Simulation summary

Q: What does rMS-RPBEl give for BaSrC4 (space group C2/m) (2 + 2 superlattice)?
A: The V/N is 22.3 Å³/atom.

Task: estimate the r2SCAN meta-GGA result for FrKAu2Te2 (space group No. 164).
Answer: bulk modulus B0 31 GPa

Q: What does PBEsol+DMFT give for FePtCo2Mn8 (space group Pm)?
A: The maximum long-time d-shell magnetic moment in the paramagnetic phase is 1.305 μ_B, the largest instantaneous d-electron local moment is 2.420 μ_B and the m*/m_band is 2.385.

Q: What does HSE06 hybrid DFT give for ZrTiSi4 (space group No. 38) (m/n superlattice, m = 1, n = 1)?
A: The calculated band gap Eg is 0.00 eV.